Computed values

Task: estimate the the study of adsorption in HSE06 (starting from r2SCAN's structures) result for a (0001)-oriented Cu4BaAs2 surface [R-3m].
Answer: adsorption energy of H by HSE06 -0.597 eV, adsorption energy of CO by HSE06 -0.36 eV and adsorption energy of H less that of CO by HSE06 -0.23 eV

Q: What does DFT-HSE06 give for Sr3Ga8SnSe16O48 [P1]?
A: The net magnetic moment is 0.00 μB/atom.

Q: What does DFT-r2SCAN give for BaPdTeO6 [P312]?
A: The formation energy is -1.51 eV/atom.

Task: estimate the the study of a defect (r2SCAN, against HSE06's band edges) result for an interstitial silver atom in ZrMg2O4 [C2/m].
Answer: defect's formation energy in mid-gap, under the growth that favours it 1.50 eV and interstitial's formation energy in mid-gap, from its element 1.50 eV